DFT results

- InGeTe in R-3m: Boltzmann equation in r²SCAN+rVV10 fractional contribution of intermode tunnelling to κ_ph at T = 300 K from the phonon Boltzmann equation in r2SCAN 0.30 %, mean relative phonon linewidth at 300 K (dispersion-corrected r2SCAN) 0.6 %
- Hg2BeTe3 in Cmc2_1: Boltzmann equation in r²SCAN fractional contribution of intermode tunnelling to κ_ph at T = 300 K from the phonon Boltzmann equation in r2SCAN 10.95 %, κ_ph anisotropy (most conductive over least conductive direction) at T = 300 K in r2SCAN 1.3, κ_lat along the lowest-conductivity axis (T = 300 K, r²SCAN) 0.64 W m-1 K-1, mean relative phonon linewidth at 300 K (r2SCAN) 4.7 %, average lattice thermal conductivity at 300 K from the Boltzmann transport equation with r2SCAN 0.74 W m-1 K-1
- Rb2SiAs2 in Ibam: Boltzmann equation in r²SCAN fractional contribution of intermode tunnelling to κ_ph at T = 300 K from the phonon Boltzmann equation in r2SCAN 8.01 %, lattice thermal conductivity anisotropy ratio κ_max/κ_min at 300 K (BTE, r2SCAN) 3.70, smallest eigenvalue of the κ_L tensor at 300 K (r2SCAN-BTE) 0.67 W m-1 K-1, average frequency-normalised phonon linewidth at 300 K (Boltzmann transport, r2SCAN) 2.75 %, avg. lattice thermal conductivity (LTC) at 300 K with the r2SCAN meta-GGA 1.32 W m-1 K-1
- MgHgTe2 in R3m: Boltzmann equation in r²SCAN+rVV10 fractional contribution of intermode tunnelling to κ_ph at T = 300 K from the phonon Boltzmann equation in r2SCAN 5.48 %, lattice thermal conductivity anisotropy ratio κ_max/κ_min at 300 K (BTE, r2SCAN) 1.57, smallest eigenvalue of the κ_L tensor at 300 K (r2SCAN-BTE) 1.13 W m-1 K-1, average frequency-normalised phonon linewidth at 300 K (Boltzmann transport, r2SCAN) 5.80 %, direction-averaged lattice thermal conductivity κ_L at 300 K from dispersion-corrected r2SCAN 1.56 W m-1 K-1
- β-indium(II) selenide in P6_3/mmc: Boltzmann equation in r²SCAN+rVV10 fractional contribution of intermode tunnelling to κ_ph at T = 300 K from the phonon Boltzmann equation in r2SCAN 0.44 %, lattice thermal conductivity anisotropy ratio κ_max/κ_min at 300 K (BTE, r2SCAN) 7.24, smallest eigenvalue of the κ_L tensor at 300 K (r2SCAN-BTE) 1.66 W m-1 K-1, average frequency-normalised phonon linewidth at 300 K (Boltzmann transport, r2SCAN) 0.90 %, average lattice thermal conductivity at 300 K from the Boltzmann transport equation with r2SCAN 8.57 W m-1 K-1; vs experimental value: InSe (γ, R3m): thermal conductivity 10.42 W/(m K) (in the basal plane)
- ordered In0.2Ga0.8Sb in Imm2: Boltzmann equation in r²SCAN+rVV10 fractional contribution of intermode tunnelling to κ_ph at T = 300 K from the phonon Boltzmann equation in r2SCAN 0.91 %, lattice thermal conductivity anisotropy ratio κ_max/κ_min at 300 K (BTE, r2SCAN) 1.32, smallest eigenvalue of the κ_L tensor at 300 K (r2SCAN-BTE) 13.62 W m-1 K-1, average frequency-normalised phonon linewidth at 300 K (Boltzmann transport, r2SCAN) 0.58 %, direction-averaged lattice thermal conductivity κ_L at 300 K from dispersion-corrected r2SCAN 15.6 W m-1 K-1; vs experimental value: In0.2Ga0.8Sb (alloy, F-43m): thermal conductivity 0.068 W/(cm K) (polycrystal, 300 K)
- pseudowollastonite-type SrGeO3 in C2/c: Boltzmann equation in r²SCAN fractional contribution of intermode tunnelling to κ_ph at T = 300 K from the phonon Boltzmann equation in r2SCAN 17.56 %, lattice thermal conductivity anisotropy ratio κ_max/κ_min at 300 K (BTE, r2SCAN) 1.47, smallest eigenvalue of the κ_L tensor at 300 K (r2SCAN-BTE) 1.90 W m-1 K-1, average frequency-normalised phonon linewidth at 300 K (Boltzmann transport, r2SCAN) 3.89 %, avg. lattice thermal conductivity (LTC) at 300 K with the r2SCAN meta-GGA 2.21 W m-1 K-1
- Y3InTe2 in Immm: Boltzmann equation in r²SCAN+rVV10 fractional contribution of intermode tunnelling to κ_ph at T = 300 K from the phonon Boltzmann equation in r2SCAN 2.00 %, average frequency-normalised phonon linewidth at 300 K (Boltzmann transport, r2SCAN) 0.60 %
- Li2ZnGeO4 in Pc: Boltzmann equation in r²SCAN fractional contribution of intermode tunnelling to κ_ph at T = 300 K from the phonon Boltzmann equation in r2SCAN 1.68 %, lattice thermal conductivity anisotropy ratio κ_max/κ_min at 300 K (BTE, r2SCAN) 1.23, smallest eigenvalue of the κ_L tensor at 300 K (r2SCAN-BTE) 12.38 W m-1 K-1, mean relative phonon linewidth at 300 K (r2SCAN) 1.1 %, avg. lattice thermal conductivity (LTC) at 300 K with the r2SCAN meta-GGA 13.56 W m-1 K-1
- chalcopyrite copper aluminum selenide: Boltzmann equation in r²SCAN fractional contribution of intermode tunnelling to κ_ph at T = 300 K from the phonon Boltzmann equation in r2SCAN 1.96 %, lattice thermal conductivity anisotropy ratio κ_max/κ_min at 300 K (BTE, r2SCAN) 1.10, smallest eigenvalue of the κ_L tensor at 300 K (r2SCAN-BTE) 5.54 W m-1 K-1, average frequency-normalised phonon linewidth at 300 K (Boltzmann transport, r2SCAN) 1.74 %, average lattice thermal conductivity at 300 K from the Boltzmann transport equation with r2SCAN 5.73 W m-1 K-1, isotropically averaged lattice contribution to the thermal conductivity for a crystallite size of 20 nm at 300 K (DFT, r2SCAN) 1.34 W m-1 K-1
- Ag2AlBSe4 in I-4: Boltzmann equation in r²SCAN fractional contribution of intermode tunnelling to κ_ph at T = 300 K from the phonon Boltzmann equation in r2SCAN 22.36 %, lattice thermal conductivity anisotropy ratio κ_max/κ_min at 300 K (BTE, r2SCAN) 1.34, smallest eigenvalue of the κ_L tensor at 300 K (r2SCAN-BTE) 0.59 W m-1 K-1, average frequency-normalised phonon linewidth at 300 K (Boltzmann transport, r2SCAN) 4.68 %, average lattice thermal conductivity at 300 K from the Boltzmann transport equation with r2SCAN 0.72 W m-1 K-1
- Si2Se in Cmcm: Boltzmann equation in r²SCAN+rVV10 fractional contribution of intermode tunnelling to κ_ph at T = 300 K from the phonon Boltzmann equation in r2SCAN 0.26 %, mean relative phonon linewidth at 300 K (dispersion-corrected r2SCAN) 0.6 %